Calculations on klockmannite CuSe (P63/mmc) (+2.4% biaxial strain in the (0001) plane) with DFT-LDA yield a relative change in the (0001) interplanar spacing of -0.995 %. With GGA-PBEsol, we obtain for rhombohedral Al2Nb5C3 (R-3m) ((0001) biaxial strain, ε = +1.5%) a relative change in the (0001) interplanar spacing of -1.174 %. With GGA-PBEsol, we obtain for trigonal Sn3SeTe2 (P-3m1) ((0001) biaxial strain, ε = +1.2%) a relative change in the (0001) interplanar spacing of -1.303 %. With GGA-PBE, we obtain for rhombohedral Al2CS (R3m) ((0001) biaxial strain, ε = -3%) a relative change in the (0001) interplanar spacing of 1.241 %. Calculations on SnSi6C7 (R3m) (+1% biaxial strain in the (0001) plane) with r²SCAN yield a relative change in the (0001) interplanar spacing of -0.205 %. With GGA-PBE, we obtain for rhombohedral AuSbTe2 (R3m) ((0001) biaxial strain, ε = -1.5%) a relative change in the (0001) interplanar spacing of 2.162 %. With GGA-PBEsol, we obtain for rhombohedral Cu3NiPt (R3m) ((0001) biaxial strain, ε = +2%) a relative change in the (0001) interplanar spacing of -1.481 %. With GGA-PBEsol, we obtain for CuPt-ordered In0.5Ga0.5Sb ((0001) biaxial strain, ε = +1%) a relative change in the (0001) interplanar spacing of -0.621 %. Calculations on Nb2S3Se (P3m1) (+2% biaxial strain in the (0001) plane) with PBE+D3(BJ) yield a relative change in the (0001) interplanar spacing of -1.038 %. Calculations on hexagonal PBr3 (phosphorus(III) bromide) (P63) ((0001) biaxial strain, ε = +1%) with r2SCAN+D3(BJ) yield a relative change in the (0001) interplanar spacing of -1.222 %. With GGA-PBE, we obtain for rhombohedral FeRuBi2O6 (R3) ((0001) biaxial strain, ε = +0.8%) a relative change in the (0001) interplanar spacing of -1.196 %. Calculations on rhombohedral Ni2Pd2Co3 (R3m) ((0001) biaxial strain, ε = -1.6%) with GGA-PBE yield a relative change in the (0001) interplanar spacing of 1.093 %. Calculations on rhombohedral Ti2Zr2HfN5 (R3m) ((0001) biaxial strain, ε = +0.8%) with GGA-PBEsol yield a relative change in the (0001) interplanar spacing of -0.635 %. Calculations on InGaAl2O6 (R3) (-1.2% biaxial strain in the (0001) plane) with GGA-PBE yield a relative change in the (0001) interplanar spacing of 0.783 %. Calculations on Sn7Si9 (R3m) (-3% biaxial strain in the (0001) plane) with GGA-PBEsol yield a relative change in the (0001) interplanar spacing of 1.912 %. Calculations on trigonal SnZrO4 (P-3m1) ((0001) biaxial strain, ε = +0.75%) with PBE+D3(BJ) yield a relative change in the (0001) interplanar spacing of -0.482 %. Calculations on Hf2TiS6 (P-3m1) (+1.6% biaxial strain in the (0001) plane) with PBE+D3(BJ) yield a relative change in the (0001) interplanar spacing of -0.623 %. Calculations on trigonal ordered Ge0.9375Si0.0625 (P3m1) ((0001) biaxial strain, ε = -1.2%) with GGA-PBE yield a relative change in the (0001) interplanar spacing of 0.431 %. Calculations on rhombohedral Sb2Se2Te (R-3m) ((0001) biaxial strain, ε = -1%) with PBE+D3(BJ) yield a relative change in the (0001) interplanar spacing of 1.104 %. Calculations on trigonal Al3P2As (P3m1) ((0001) biaxial strain, ε = -3.6%) with GGA-PBEsol yield a relative change in the (0001) interplanar spacing of 2.101 %. With DFT-LDA, we obtain for alpha-quartz silicon(IV) oxide (P3221) ((0001) biaxial strain, ε = +1.6%) a relative change in the (0001) interplanar spacing of -0.280 %. With GGA-PBE, we obtain for Al4As3Sb (R3m) (+1% biaxial strain in the (0001) plane) a relative change in the (0001) interplanar spacing of -0.482 %. Calculations on NbSi5C6 (P3m1) (-1.6% biaxial strain in the (0001) plane) with GGA-PBEsol yield a relative change in the (0001) interplanar spacing of 0.546 %. Calculations on rhombohedral NiAgAsCl (R3m) ((0001) biaxial strain, ε = -0.8%) with GGA-PBE yield a relative change in the (0001) interplanar spacing of 0.730 %.